{"formula": "monoclinic strontium metavanadate (SrV2O6)", "sg": "C2/c, No. 15", "xc": "r2SCAN", "elastic constant (C44) [GPa]": 1.9, "elastic constant (C55) [GPa]": 13.0, "elastic constant (C66) [GPa]": 35.4, "elastic constant (C15) [GPa]": -6.7, "elastic constant (C25) [GPa]": -1.7, "elastic constant (C35) [GPa]": -2.8}
{"formula": "orthorhombic LaRuGa4", "sg": "Pmma, No. 51", "xc": "r2SCAN", "elastic constant (C44) [GPa]": 60.8, "elastic constant (C55) [GPa]": 44.9, "elastic constant (C66) [GPa]": 66.9}
{"formula": "rhombohedral SrZrSb2", "sg": "R-3m, No. 166", "xc": "r2SCAN+rVV10", "elastic constant (C11) [GPa]": 97.7, "elastic constant (C12) [GPa]": 28.6, "elastic constant (C13) [GPa]": 43.9, "elastic constant (C33) [GPa]": 92.4, "elastic constant (C44) [GPa]": 49.7, "elastic constant (C14) [GPa]": 21.9}
{"formula": "cubic AgNiTe", "sg": "F-43m, No. 216", "xc": "r2SCAN", "elastic constant (C11) [GPa]": 128, "elastic constant (C12) [GPa]": 78.8, "elastic constant (C44) [GPa]": 17.1}
{"formula": "Cs2Ru(NO)(C2O4)Cl3", "sg": "P-1", "xc": "r2SCAN", "elastic constant (C11) [GPa]": 26.7, "elastic constant (C12) [GPa]": 10.6, "elastic constant (C13) [GPa]": 10.7, "elastic constant (C22) [GPa]": 18.9, "elastic constant (C23) [GPa]": 11.8, "elastic constant (C33) [GPa]": 21.0}
{"formula": "monoclinic CrMn3As4", "sg": "P2/m, No. 10", "xc": "r2SCAN", "elastic constant (C11) [GPa]": 110, "elastic constant (C12) [GPa]": 32.3, "elastic constant (C13) [GPa]": 30.7, "elastic constant (C22) [GPa]": 124, "elastic constant (C23) [GPa]": 50.2, "elastic constant (C33) [GPa]": 124}
{"formula": "La7Ta3W4O30", "sg": "P-1", "xc": "r2SCAN", "elastic constant (C11) [GPa]": 318, "elastic constant (C12) [GPa]": 79.6, "elastic constant (C13) [GPa]": 73.3, "elastic constant (C22) [GPa]": 199, "elastic constant (C23) [GPa]": 71.9, "elastic constant (C33) [GPa]": 199}
{"formula": "KMnO4", "sg": "Pnma", "xc": "r2SCAN", "elastic constant (C11) [GPa]": 33.9, "elastic constant (C12) [GPa]": 18.9, "elastic constant (C13) [GPa]": 13.4, "elastic constant (C22) [GPa]": 29.6, "elastic constant (C23) [GPa]": 8.9, "elastic constant (C33) [GPa]": 43.2}
{"formula": "tetragonal Pd5SnP", "sg": "P4/mmm, No. 123", "xc": "r2SCAN", "elastic constant (C11) [GPa]": 223, "elastic constant (C12) [GPa]": 170, "elastic constant (C13) [GPa]": 131, "elastic constant (C33) [GPa]": 234, "elastic constant (C44) [GPa]": 41.2, "elastic constant (C66) [GPa]": 65.1}
{"formula": "monoclinic Ca5Pt2", "sg": "C2/c, No. 15", "xc": "r2SCAN", "elastic constant (C46) [GPa]": -1.2}
{"formula": "AgBSe2", "sg": "P21", "xc": "r2SCAN+rVV10", "elastic constant (C11) [GPa]": 22.8, "elastic constant (C12) [GPa]": 15.0, "elastic constant (C13) [GPa]": 29.2, "elastic constant (C22) [GPa]": 39.5, "elastic constant (C23) [GPa]": 24.7, "elastic constant (C33) [GPa]": 105}
{"formula": "tetragonal C32H32ClN4O4Ru2", "sg": "I-4, No. 82", "xc": "r2SCAN+rVV10", "elastic constant (C11) [GPa]": 32.2, "elastic constant (C12) [GPa]": 12.7, "elastic constant (C13) [GPa]": 4.7, "elastic constant (C33) [GPa]": 40.1, "elastic constant (C44) [GPa]": 1.6, "elastic constant (C66) [GPa]": 14.2}
{"formula": "monoclinic Ta3Se4", "sg": "C2/m, No. 12", "xc": "r2SCAN", "elastic constant (C44) [GPa]": 71.3, "elastic constant (C55) [GPa]": 60.7, "elastic constant (C66) [GPa]": 62.5, "elastic constant (C15) [GPa]": -6.8, "elastic constant (C25) [GPa]": 22.4, "elastic constant (C35) [GPa]": 19.3}
{"formula": "monoclinic La4IrAsS2", "sg": "P2/m, No. 10", "xc": "r2SCAN+rVV10", "elastic constant (C11) [GPa]": 126, "elastic constant (C12) [GPa]": 43.6, "elastic constant (C13) [GPa]": 57.1, "elastic constant (C22) [GPa]": 118, "elastic constant (C23) [GPa]": 50.6, "elastic constant (C33) [GPa]": 119}
{"formula": "rhombohedral PdPtTe3", "sg": "R-3m, No. 166", "xc": "r2SCAN+rVV10", "elastic constant (C11) [GPa]": 153, "elastic constant (C12) [GPa]": 58.6, "elastic constant (C13) [GPa]": 39.1, "elastic constant (C33) [GPa]": 63.7, "elastic constant (C44) [GPa]": 35.9, "elastic constant (C14) [GPa]": 20.3}
{"formula": "TiCuAl", "sg": "Cmcm", "xc": "r2SCAN", "elastic constant (C44) [GPa]": 82.0, "elastic constant (C55) [GPa]": 74.6, "elastic constant (C66) [GPa]": 117}